DFT results

rev-vdW-DF2 predicts that the reaction Hf(NH3)Cp2Cl* → Hf(NH2)Cp2Cl* + H* on Hf/N-terminated HfN(100) has a N-H bond length in the transition state (breaking bond) of 1.33 Å, an absolute value of the transition-state imaginary frequency, frozen slab of 1261 cm^-1, a net Bader charge of the adsorbate at the transition state of -0.25 e and a zero-point vibrational energy correction to the forward reaction barrier of -0.09 eV.
rev-vdW-DF2 predicts that NH3* dissociation to NH2* and H* on the Ir(111) surface at a Cp precoverage of 1.2 nm⁻² (slab area 1.61 × 10⁻¹⁴ cm² per cell) has a N-H bond length in the transition state (breaking bond) of 1.65 Å, an absolute value of the transition-state imaginary frequency, frozen slab of 810 cm^-1, a net Bader charge of the adsorbate at the transition state of -0.12 e and a zero-point vibrational energy correction to the forward reaction barrier of -0.23 eV.
rev-vdW-DF2 predicts that the surface reaction NH3(ads) → NH2(ads) + H(ads) on Al/Co-terminated CoAl(110) initially covered with 3.3 I adatoms per nm² (slab area 0.91 × 10⁻¹⁴ cm² per cell) has a N-H bond length in the transition state (breaking bond) of 1.36 Å, an absolute value of the transition-state imaginary frequency, frozen slab of 1055 cm^-1, a net Bader charge of the adsorbate at the transition state of -0.34 e and a zero-point vibrational energy correction to the forward reaction barrier of -0.17 eV.
rev-vdW-DF2 predicts that the reaction NH3* + Cl* → NH2* + HCl* on Rh(211) precovered with 5.6 Cl per nm² (1.07 nm² cell) (remark: the layer rearranges into a higher form than its reference, and a lower one may exist) has a N-H bond length in the transition state (breaking bond) of 1.61 Å, a hydrogen-chlorine distance in the activated complex (bond being formed) of 1.45 Å, an absolute value of the transition-state imaginary frequency, frozen slab of 706 cm^-1, a net Bader charge of the adsorbate at the transition state of -0.25 e and a zero-point vibrational energy correction to the forward reaction barrier of -0.20 eV.
rev-vdW-DF2 predicts that the elementary step NH3* → NH2* + H* on EtCp-covered Ru(10-15) (1.8 EtCp nm⁻²) (slab area 1.69 × 10⁻¹⁴ cm² per cell) has a N-H bond length in the transition state (breaking bond) of 1.44 Å, an absolute value of the transition-state imaginary frequency, frozen slab of 1226 cm^-1, a net Bader charge of the adsorbate at the transition state of -0.22 e and a zero-point vibrational energy correction to the forward reaction barrier of -0.21 eV.